{"formula": "(010) monoclinic Ir2Ba2BGe2 surface", "sg": "#12", "case": "10.7 Å film", "xc": "PBEsol", "vacuum work function [eV]": 3.52}
{"formula": "Ti2Pt2Se7Te", "sg": "Pm", "case": "neutral Pt-on-Ti antisite (site 2 of 2), 24-atom cell, from the pure elements", "xc": "HSE06", "remark": "doubtful: it includes the strain energy of another functional's geometry", "defect formation energy [eV]": 2.79}
{"formula": "monoclinic Y6Se2S3", "sg": "#12", "case": "substitutional hafnium on the yttrium site (next to 6 S), 1 in 18", "xc": "PET-OMat-S (machine-learned potential)", "substitution energy E_sub [eV]": 1.93}
{"formula": "cubic Rh4LaMg", "sg": "#216", "xc": "AM05", "electronic DOS in a window of about ±0.4 eV centered on the Fermi energy [states/eV per atom]": 1.017}